Computed values

## palladium monosilicide (P2₁3, no. 198)
PBEsol results
lattice constant a: 4.824 Å
density: 7.958 g/cm³
mean distance to the nearest neighbour: 2.556 Å
shortest distance between two atoms: 2.556 Å
expt.: PdSi (MnP type, Pnma): density = 7.76 g/cm³

## BeCaGe₂Zn (100) surface (P4/nmm, no. 129), d_slab = 6.1 Å
PBE results
remark: doubtful: it includes the strain energy of another functional's geometry
surface energy: 0.78 J/m2

## Ba2SrTi3O9 (P4mm), Ga substituting for Ti (site 2 of 3), 1 in 6
PBE results
remark: doubtful: the moment doesn't fit the electron count, so bands are partly filled on this k-mesh
net spin moment of the cell: 0.544 μB
largest spin moment on one atom: 0.065 μB

## ordered AlAs₀.₇₅P₀.₂₅ (P4̄3m, no. 215), neutral vacant P site, supercell size: 32 atoms
TPSS results
net spin moment of the cell: 1 μB
largest spin moment on one atom: 0.041 μB